a free-standing (111) film of 5 cation layers cut from non-polar orthorhombic (Pbcn) ZrO2, indexed on a 5.0 × 5.6 × 5.2 Å cell, with 2 × (O replaced by 2 F) on each face per 48 Å² cell by one-shot HSE06 on r2SCAN+rVV10 orbitals and geometries (remark: not checked against measurements; the Pbcn crystal isn't quite a minimum; the bare film is only metastable) -> energy change from the bare film (per O replaced by 2 F, taking up HF and giving off H2O, negative if favorable) -2.314 eV, change in ionisation energy from the bare film (from the bulk band edge, mean of both faces) 1.45 eV
a free-standing (011) film of 4 cation layers cut from polar orthorhombic (Pca21) Hf0.5Zr0.5O2, polar axis c, Hf and Zr in alternate planes, with 1 × (OH⁻ added on the positive face and H⁺ added on the negative face) per 37 Å² cell by one-shot HSE06 on r2SCAN+rVV10 orbitals and geometries (remark: not checked against measurements; the bare film is only metastable) -> energy change from the bare film (per pair of charges put on the faces, taking up H2O, negative if favorable) -3.103 eV